Task: estimate the B2GP-PLYP-D3(BJ)//ωB97X-D3(BJ) result for the gas-phase ion-pair formation e⁻ + GaMe → Ga⁺ + CH3⁻ + e⁻ (remark: not checked against measurements).
Answer: reaction threshold energy from thermochemistry at 0 K 8.63 eV

Q: What does PBE0-D3(BJ)//ωB97X-D3(BJ) give for the gas-phase dissociative ionization e⁻ + BMe2(NHtBu) → BMe(NHtBu)⁺ + CH3 + 2 e⁻ (remark: not checked against measurements)?
A: The reaction threshold energy from thermochemistry at 0 K is 9.77 eV.

Task: estimate the B2GP-PLYP-D3(BJ)//ωB97X-D3(BJ) result for the gas-phase dissociative electron attachment e⁻ + BCl2(NMe2) → BCl(NMe2) + Cl⁻ (remark: not checked against measurements).
Answer: reaction threshold energy from thermochemistry at 0 K 1.57 eV

Task: estimate the r2SCAN-D4//ωB97X-D3(BJ) result for the gas-phase dissociative electron attachment e⁻ + HOCH2CH2OH → HOCH2CH2O + H⁻ (parent molecule: ethylene glycol) (remark: not checked against measurements).
Answer: reaction threshold energy from thermochemistry at 0 K 3.49 eV

Q: What does PBE0-D3(BJ)//ωB97X-D3(BJ) give for the electron-attachment-induced cleavage of vapor-phase HfH₃Cl into neutral HfH₂Cl and the atomic hydrogen anion (remark: not checked against measurements)?
A: The reaction threshold energy from thermochemistry at 0 K is 2.63 eV.

Q: What does PBE0-D3(BJ)//ωB97X-D3(BJ) give for the gas-phase dissociative ionization e⁻ + PH2(OMe) → PH2⁺ + OCH3 + 2 e⁻ (remark: not checked against measurements)?
A: The reaction threshold energy from thermochemistry at 0 K is 13.16 eV.

Task: estimate the ωB97M-V//ωB97X-D3(BJ) result for the gas-phase dissociative electron attachment e⁻ + AlMe(NCO) → Al(NCO) + CH3⁻ (remark: not checked against measurements).
Answer: reaction threshold energy from thermochemistry at 0 K 1.34 eV

Q: What does B2GP-PLYP-D3(BJ)//ωB97X-D3(BJ) give for the gas-phase dissociative ionization e⁻ + Si(OMe)2 → Si(OMe) + OCH3⁺ (rearranged) + 2 e⁻ (remark: not checked against measurements)?
A: The reaction threshold energy from thermochemistry at 0 K is 11.95 eV.